Calculations on KRbLaYTe₂S₂ (P2/m) with MACE-MPA-0 (machine-learned potential) (remark: doubtful: the cell and its end members may not have kept one structure) yield a mixing enthalpy with respect to P2/m KRbLaYTe₄ and P2/m KRbLaYS₄ of 42.51 meV atom⁻¹.